Formula, Symmetry, Method, Remark, Net moment [μB/atom]
YbNi4P2, P42/mnm, DFT (r2SCAN), -, 0.0
Zr6O2N, Pnnm, DFT (r2SCAN), -, 0.0
tetragonal Na2HgF4, I4_1/amd, r2SCAN+rVV10, -, 0.0
hexagonal BaAgBi, P6_3/mmc, r2SCAN+rVV10, -, 0.0
Pt3Sn2Sb4, Pbca, DFT (r2SCAN), -, 0.0
chalcopyrite LiInSe2, -, r2SCAN+rVV10, -, 0.0
rhombohedral CaSn2I6, R-3m, rev-vdW-DF2, -, 0.0
CdBe4Te5, I-4m2, HSE06+D3, -, 0.0
scheelite-type HfSiO4, I4_1/a, DFT (r2SCAN), -, 0.0
tetragonal Rb2K2OI2, I4/mmm, r2SCAN+rVV10, -, 0.0
Ba7CuRu16O48, Cm, r2SCAN+U, the magnetic order is undecided, 0.0
Cu2ZnSiSeS3, Pc, r2SCAN+rVV10, -, 0.0
cubic TiMn15Ni16, Fm-3m, DFT (r2SCAN), -, 2.3
Ba4InO, Cmcm, rev-vdW-DF2, the magnetic order is undecided, 0.2
Ce2Mg6Si3, P-62m, DFT (r2SCAN), the magnetic order is undecided, 0.0
hexagonal Rh3BSb, P6_3/mmc, DFT (r2SCAN), -, 0.0
LaCuSe2, P21/c, DFT (r2SCAN), -, 0.0
triclinic IrTa9S20, P-1, r2SCAN+rVV10, -, 0.0
trigonal NaLi2Bi, P-3m1, r2SCAN+rVV10, -, 0.0
monoclinic Pb2UO5, C2/c, r2SCAN+rVV10, -, 0.0
tetragonal TlCl2, I4_1/a, r2SCAN+rVV10, -, 0.0
tetragonal BeZnSi2As4, I-4, DFT (r2SCAN), -, 0.0
Co3GaGe2, P6/mmm, DFT (r2SCAN), -, 0.0
tetragonal Cd2GeS4, I-42m, DFT (r2SCAN), -, 0.0
trigonal Bi8Se7, P-3m1, r2SCAN+rVV10, -, 0.0
monoclinic ScAl7N8, Cm, DFT (r2SCAN), -, 0.0
Th3P4-type Ce3S4, -, DFT (r2SCAN), -, 0.6
CaCu2Zn3, P6/mmm, DFT (r2SCAN), -, 0.0
tetragonal Sc5Pt2Sb, I4/mcm, DFT-PBEsol, -, 0.0
Mg7Cd8SnSe8S8, Cm, HSEsol, -, 0.0
Mg4HfN4, Cmcm, DFT (r2SCAN), -, 0.0
MgIrO4, Cmmm, DFT (r2SCAN), -, 0.2